Formula; Space group; System; Functional; Result
Cd₅Se₂Te₃; I4̄m2, No. 119; -; GGA-PBE; harmonic mean of the directional hole effective masses 0.118 mₑ
Ga₆AlP₂As₅; R3m, No. 160; +1% strain applied along the [0001] axis; r²SCAN; "harmonic mean of the directional hole effective masses 0.182 mₑ; total energy per atom referenced to zero strain 0.968 meV per atom; axial stress under uniaxial loading (tensile positive) 1.471 GPa"
ScSi2NbO8; I-4m2; -; TASK; harmonic mean of the directional hole effective masses 2.647 mₑ
Ga4Se3S; P3m1; -; r2SCAN+D3(BJ); harmonic mean of the directional hole effective masses 0.357 mₑ